Simulation summary

At the optB88-vdW//r2SCAN+rVV10 level, the reaction [C4H10O3P]* + Mo(CO)6 → [C4H10O3P]Mo(CO)5* + CO at a full inhibitor layer of butylphosphonic acid (bound by BuPO3H2 → PC4H10O3* + ½ H2; 5.9 per nm²), less one molecule per cell, on Mo(110) (clean surface) (1.54 nm² supercell) (remark: not checked against measurements; from a constrained structure, not a true saddle; the reference layer relaxed to a lower form) shows an E_TS − E(separated reactants) of 5.38 eV and a surface reaction barrier starting from the adsorbed state of 5.97 eV.
According to transition-state theory on ωB97M-V//r2SCAN+rVV10, the reaction O-Hf(NEtMe)3* + H2Se → O-Hf(NEtMe)2(SeH)* + HNEtMe (co-reactant's ligand exchange; following O-H* + Hf(NEtMe)4 → O-Hf(NEtMe)3* + HNEtMe; the grafted Hf is bonded to one O and one OH of the surface) on α-cristobalite SiO2(101) with 4.9 single silanols per nm² (1.63 nm² cell) (remark: r2SCAN+rVV10 missed its lab check on barriers; a lower path may exist) has a decadic logarithm of the rate per available site in 1/s, from the gas phase over the barrier, at 1 Torr and 100 °C of -2.7, a decadic logarithm of the rate per available site in 1/s, from the gas phase over the barrier, at 1 Torr and 200 °C of -1.8, a decadic logarithm of the rate per available site in 1/s, from the gas phase over the barrier, at 1 Torr and 300 °C of -1.1, a decadic logarithm of the rate per available site in 1/s, from the gas phase over the barrier, at 1 Torr and 400 °C of -0.6, a base-10 logarithm of the rate constant (s⁻¹) at 100 °C, with the adsorbed state as the initial state of 2.4 and a base-10 logarithm of the rate constant (s⁻¹) at 200 °C, with the adsorbed state as the initial state of 4.4.
According to LAK on r2SCAN geometries, a Ga atom (neighbours O at 1.86, 1.87, 1.96 and 2.23 Å; nearest metal Zn at 2.87 Å; 1.9 Å from the defect) with the most spin in its sphere at an O vacancy (charge +1; the missing O was bonded to 2 Ga and 1 Zn; nearest metals Zn at 1.8 Å, Ga at 1.9 Å, Ga at 2.3 Å, Zn at 2.8 Å and Ga at 3.4 Å) in a-Ga-Zn-O (cation ratio Ga:Zn = 1:2) (remark: not checked against measurements; a learned potential made the glass; it may ionize in a larger cell; the isotropic part lacks core polarization; this form is never the stable one in HSE06) has a ⁶⁹Ga isotropic hyperfine coupling constant of 1471 MHz, a ⁶⁹Ga principal hyperfine coupling (smallest in magnitude) of 1417 MHz, a ⁶⁹Ga hyperfine coupling A_yy (intermediate-magnitude principal value) of 1420 MHz and a largest-magnitude ⁶⁹Ga A-tensor principal component of 1577 MHz.
At the HSE06 on r2SCAN+rVV10 geometries level, lanthanum- and titanium-doped Pca2_1 ZrO₂ with the two dopants on 6.25% and 3.12% of the cation sites respectively and 1.56% of the O sites vacant for charge compensation (fully relaxed, one Zr₂₉La₂TiO₆₃ SQS, uniform switching through the tetragonal P4_2/nmc structure) shows a calculated energy band gap (at the transition state) of 4.80 eV.